When a gain peak (mostly the O-H stretch of weakly hydrogen-bonded OH bonded to Si; the lower in wavenumber of 2 such) in the infrared difference spectrum (after less before, reacting groups only, field normal to the surface, 20 cm-1 line width) of the step Zn-O-H* + HfCl4 → Zn-O-HfCl3* + HCl (earlier: ZnMe2 binds at O-H and loses Me as CH4, then H2O replaces the grafted group's Me with OH, releasing CH4) on α-cristobalite SiO2(101) with 4.9 single silanols per nm² (1.6 nm² cell) is calculated with r2SCAN+rVV10 (remark: not checked against measurements; the product may have lower forms), the IR intensity gained per cell (single-line equivalent at equal height) is 110 km/mol. When the reaction O-InMe2* + H2O → O-InMe(OH)* + CH4 (co-reactant's ligand exchange; following O-H* + InMe3 → O-InMe2* + CH4; the grafted In is bonded to one O and one OH of the surface) on hydroxylated HfO₂(1̄11) of the monoclinic phase, with 2.3 terminal and 2.3 bridging OH groups per nm² (simulation cell of area 1.31 nm²) is calculated with r2SCAN+rVV10, the TS bond length of the new H-C bond is 1.36 Å, the TS bond length of the new In-O bond is 3.13 Å, the TS bond length of the scissile O-H bond is 1.29 Å, the TS bond length of the scissile In-C bond is 2.38 Å and the lower bound on the imaginary frequency of the transition state is 1085 cm^-1.